1. TlSe-type InGaTe2: HISS theoretical energy gap 0.3 eV